Computed values

| formula | space group | system | theory | mean bond length d_O–Si from the defect O to its 2 nearest Si atoms (64-atom host supercell, 1×1×1 k-mesh) [Å] | total magnetic moment (spin contribution) [μB] |
|---|---|---|---|---|---|
| diamond cubic Si | Fd-3m | Sb on Si's site next to interstitial O, charge +1, C1 but nearly Cs symmetry | r2SCAN meta-GGA | 1.611 | 0 |